Simulation summary

CoN (F-43m), at 9 GPa / HSE / volume 8.9 Å³ per atom
Zr2Mo3Ir (R-3m) / r²SCAN / lattice constant a 5.206 Å / lattice constant c 13.62 Å / density 10.32 g/cm³ / mean distance to the nearest neighbour 2.774 Å / shortest distance from Zr to its first shell of neighbours 3.054 Å / longest distance from Zr to its first shell of neighbours 3.456 Å
rhombohedral Zr<sub>2</sub>VCr (#166) / r²SCAN / density of states within about 0.4 eV of the Fermi level 0.961 states/eV per atom / spin polarisation near the Fermi level -37.26 % / largest spin moment on one atom 3.169 μB
tetragonal Sc<sub>2</sub>S (#129) / LDA (VWN) / density of states within about 0.2 eV of the Fermi level 0.839 states/eV per atom
orthorhombic ZrCu<sub>2</sub>In (#47) / HSE / density of states within about 0.2 eV of the Fermi level 0.452 states/eV per atom / mean Fermi velocity 6.459 10⁵ m/s
monoclinic CsHSe<sub>3</sub> (#4) / r²SCAN / volume 32.0 Å³ per atom
monoclinic LaO<sub>2</sub> (#12) / CAM-B3LYP / calculated band gap 8.83 eV
KCuTe (Cmcm) / LDA / mean electron effective mass 0.49 electron masses
rock-salt TaC (Fm-3m), +1.5% uniaxial strain along [111] / GGA-PBEsol (remark: without LO-TO splitting) / highest zone-center phonon frequency 555 cm⁻¹
tetragonal YNbO4 (I41/a), +1.5% uniaxial strain along [001], other dimensions held / r²SCAN (remark: without LO-TO splitting) / highest zone-center phonon frequency 800 cm⁻¹ [observed: unstrained YNbO4 (M fergusonite (monoclinic), C2/c): highest zone-centre phonon = 832 cm⁻¹ (Raman-active modes only, Raman spectroscopy)]
LuScIn2 (P4/mmm) / r²SCAN / lattice constant a 3.301 Å / lattice constant c 4.300 Å / density 7.965 g/cm³ / mean distance to the nearest neighbour 3.174 Å / mean distance from Sc to its 12 nearest neighbours 3.216 Å / mean distance from Lu to its 12 nearest neighbours 3.216 Å
rhombohedral CdZn<sub>4</sub>S<sub>2</sub>Te<sub>3</sub> (#160), under biaxial strain of +0.8% in the (10-10) plane / HSE (remark: without LO-TO splitting) / highest zone-center phonon frequency 317 cm⁻¹